First-principles data

According to GAM, ZrFeCo4 (F-43m, no. 216) (-3.6% (001) biaxial strain) has a D(E) averaged from about 0.2 eV below to about 0.2 eV above EF of 1.059 states/eV per atom, a spin polarization P close to the Fermi level of -66.55 % and a maximum spin magnetic moment on a single atom of 2.911 Bohr magnetons.

According to r2SCAN, TiB4 (Immm) has a D(E) averaged from about 0.2 eV below to about 0.2 eV above EF of 0.238 states/eV per atom.

According to LDA, V4Ni3 (P6/mmm, no. 191) has a D(E) averaged from about 0.2 eV below to about 0.2 eV above EF of 1.019 states/eV per atom.

According to BEEF-vdW, LaTiNi2Ge2 (P-3m1, no. 164) has a D(E) averaged from about 0.2 eV below to about 0.2 eV above EF of 0.702 states/eV per atom.

At the HSE06 level, NbAl6 (C2/m, no. 12) ([001] axis strained uniaxially by -0.8%) shows a D(E) averaged from about 0.2 eV below to about 0.2 eV above EF of 0.327 states/eV per atom, a strain-induced change in total energy of 0.636 meV per atom and a uniaxial stress (tension positive) of -1.347 GPa.

According to HSE06, HfTaGe (I4/mmm, no. 139) has a D(E) averaged from about 0.2 eV below to about 0.2 eV above EF of 0.324 states/eV per atom, a shear modulus (VRH average) of 79.32 GPa, a VRH-averaged elastic modulus E of 205.8 GPa, a stiffness matrix element C11 of 220.2 GPa, a stiffness matrix element C12 of 174.6 GPa and a stiffness matrix element C13 of 101.0 GPa.

According to PBEsol, PtLi8 (I4/mmm, no. 139) (-3.6% biaxial (001) strain at constant perpendicular cell length) has a D(E) averaged from about 0.2 eV below to about 0.2 eV above EF of 0.389 states/eV per atom, a strain-induced change in total energy of 8.212 meV per atom and an average in-plane stress (σxx + σyy)/2 (tensile > 0) of -1.889 GPa.

At the optB88-vdW level, cubic BaNbO3 shows a D(E) averaged from about 0.2 eV below to about 0.2 eV above EF of 0.258 states/eV per atom.